Computed values

Task: estimate the r²SCAN with spin-orbit coupling in second variation result for Hf2Co17 (R-3m).
Answer: μ_orb of the most magnetic atom (r2SCAN) 0.048 Bohr magnetons

Task: estimate the HSE06+D3 result for Sr3Fe2O5Br2 (I4/mmm).
Answer: calculated smallest direct band-gap energy Eg,dir 3.72 eV, crystal density 5.31 g/cc and energy relative to competing phases -20 meV per atom